Q: What does r²SCAN+rVV10 give for PdBaNa (space group Cmcm, orthorhombic) (nonmagnetic calculation)?
A: The calculated band gap is 0.00 eV.

Task: estimate the r2SCAN result for ZnSrSi$_2$N$_4$ (space group P-62c, hexagonal).
Answer: calculated band gap 2.49 eV

Q: What does r²SCAN+rVV10 give for RhAgRb$_2$Cl$_6$ (space group Fm-3m, cubic)?
A: The mean atomic volume is 24.8 Å³ per atom.

Task: estimate the PBE result for GaPd$_2$Dy (space group P6$_3$/mmc, hexagonal).
Answer: mean atomic volume 19.0 Å³ per atom

Task: estimate the r2SCAN result for ordered Hg$_{0.8}$Cd$_{0.2}$S (space group C2, monoclinic).
Answer: ion-clamped dielectric constant (r²SCAN) 6.58

Task: estimate the r²SCAN+rVV10 result for Cs2Pt (space group P63/mmc).
Answer: net magnetization 0.00 Bohr magnetons per atom

Task: estimate the r2SCAN result for RhNiP (space group P-62m, hexagonal).
Answer: mean atomic volume 11.8 Å³ per atom

Q: What does r2SCAN give for Li$_2$Si (space group R-3m, rhombohedral)?
A: The E$_f$ is -0.23 eV atom⁻¹.

Task: estimate the r²SCAN+rVV10 result for Y(OH)Se·H$_2$O (space group Pma2, orthorhombic).
Answer: calculated smallest valence-to-conduction band separation at the same k-point 3.23 eV

Q: What does r2SCAN give for CuV$_3$Ta$_2$ (space group P6$_3$/mmc, hexagonal)?
A: The density is 11.00 g/cm3, the E$_{compound}$ − E$_{competing}$ phases is 58 meV per atom, the cohesion energy is 5.68 eV atom⁻¹ and the D(E$_F$) is 0.81 per eV per atom.

Task: estimate the r2SCAN result for Co$_2$ReTaB$_2$ (space group Pmn2$_1$, orthorhombic) (nonmagnetic calculation).
Answer: bulk modulus 340 GPa

Q: What does a learned potential, on a structure that the potential relaxed and DFT didn't give for TcSb$_2$O$_5$ (space group C2/m, monoclinic)?
A: The volume of the MLFF-optimized structure without DFT optimization is 15.28 Å³ per atom, the formation energy from a machine-learning potential on its own relaxed structure without DFT relaxation is -1.378 eV atom⁻¹ and the energy relative to competing phases from a machine-learning potential, on a geometry optimized with the potential but not with DFT is 130 meV per atom.

Q: What does HSE06 give for Ba2AuH3 (space group P-3m1)?
A: The calculated smallest valence-to-conduction band separation at the same k-point is 2.88 eV, the density is 5.94 g/cm3 and the E$_{compound}$ − E$_{competing}$ phases is 76 meV per atom.

Task: estimate the HSE06 result for RbTbS2 (space group I4/mcm) (remark: 4f levels left out).
Answer: calculated band gap 3.42 eV

Task: estimate the r2SCAN result for La2Pd2Pb (space group P4/mbm).
Answer: net magnetization 0.00 Bohr magnetons per atom

Task: estimate the PBE result for IrTbSi$_3$ (space group I4mm, tetragonal) (remark: 4f moments left out).
Answer: net magnetization 0.00 Bohr magnetons per atom

Q: What does r2SCAN give for Cu$_2$Sc (space group I4/mmm, tetragonal)?
A: The net magnetization is 0.00 Bohr magnetons per atom.

Task: estimate the r²SCAN+rVV10 result for AcI$_3$ (space group P6$_3$/m, hexagonal).
Answer: density 6.01 g/cm3 and E$_{compound}$ − E$_{competing}$ phases -306 meV per atom

Task: estimate the r2SCAN result for Mg$_3$H$_{21}$B$_5$ (space group Cc, monoclinic).
Answer: net magnetization 0.00 Bohr magnetons per atom

Q: What does r²SCAN+U give for TcCrSbO$_6$ (space group P-42$_1$m, tetragonal)?
A: The highest magnetic moment on any atom is 2.41 μB, the spontaneous magnetization is 0.00 T and the energy by which FM order is favored over the best competing order is -68 meV per magnetic atom.

Q: What does PBEsol+DMFT at 600 K with a fixed double counting, paramagnetic give for Al$_9$Mn$_8$Si$_7$ (space group P4mm, tetragonal)?
A: The energy gap from paramagnetic DMFT is 0.0 eV, the DMFT mass enhancement is 2.8, the linear specific-heat coefficient γ (DMFT, per f.u.) is 35.4 mJ/(mol K²), the highest DMFT-calculated instantaneous local moment along the quantization axis is 2.32 μB and the maximum persistent local magnetic moment along one axis in the paramagnetic state (DMFT) is 1.4 μB.

Task: estimate the r²SCAN+rVV10 result for Li$_5$PS (space group P6$_3$/mmc, hexagonal).
Answer: mean atomic volume 15.0 Å³ per atom

Q: What does r2SCAN give for double perovskite AgTlCs$_2$Br$_6$?
A: The G-modulus is 10 GPa and the Young modulus is 27 GPa.

Q: What does r2SCAN give for Nb (space group Im-3m)?
A: The E$_f$ is 0.00 eV atom⁻¹.